Simulation summary

1. amorphous SiO2 with 4.1 OH per nm², band of the bend of OH bonded to Si (one mode per cell) at the reacting site after the step O-H* + SiMe3Cl → O-SiMe2Cl* + CH4, 1.5 nm² cell: rev-vdW-DF2 (remark: such values missed their lab check in r2SCAN+rVV10; one small patch, and a learned potential made the glass; the product may have lower forms) ν̃_harm 992 1/cm
2. otherwise H-terminated Si(110), band of the wag of SiH2 bonded to two Si (one mode per cell) at the reacting site before the step Si2H5* → SiH* + SiH4(g) (at two bonded surface atoms (Si-Si2H5 and Si-H)), in-plane cell area of 1.3 nm²: r2SCAN+rVV10 ν̃_harm 696 1/cm, harmonic vibrational frequency upon H-to-D isotopic substitution 535 1/cm